First-principles data

Compound  Space group  System  Theory  Bulk modulus [GPa]
orthoferrite YFeO3  -  -  DFT-r2SCAN  193
Co2Sm3Ge3  Cmcm, No. 63  -  DFT-r2SCAN  89
Bi2LuO4Br  P4/mmm, No. 123  -  DFT-r2SCAN  77
OsCo10B3  Fm-3m, No. 225  -  DFT-r2SCAN  255
WVHf  Imma, No. 74  -  DFT-r2SCAN  195
IrCuBa2O6  I4/m, No. 87  -  DFT-r2SCAN  123
C15 Al2Sc  -  -  DFT-r2SCAN  95
SnBeSb2  I-42d, No. 122  -  r2SCAN+rVV10  54
Bi3Sb2Te2  C2/m, No. 12  -  r2SCAN+rVV10  39
Ga3Sc9O2  P-3m1, No. 164  -  DFT-r2SCAN  94
rock-salt scandium monosulfide  Fm-3m, No. 225  -  DFT (LDA)  120
Ti4YN6  Cmcm, No. 63  -  DFT-r2SCAN  238
yttrium pentaphosphide  P21/m, No. 11  -  r2SCAN+rVV10  72
Mg3P2  P-3m1  -  DFT-r2SCAN  66
PtCrO4  I41md  -  r2SCAN+U  245
ordered Sr0.5Ca0.5O  R-3m, No. 166  spin-restricted  r2SCAN+rVV10  107
TiMn2Se4  Cm, No. 8  -  DFT-r2SCAN  52
GaMoO4  I41md  -  r2SCAN+U  221
Cu2Y2O5  Pnma, No. 62  -  r2SCAN+U  117
Cr4GeSe8  F-43m, No. 216  -  DFT-r2SCAN  54
TiCaTeO6  P312, No. 149  -  DFT-r2SCAN  111
InAl2P3  Cc  -  DFT-r2SCAN  83
LiRbO  Pnma, No. 62  -  DFT-r2SCAN  34
half-Heusler BiPtCe  -  -  DFT-r2SCAN  87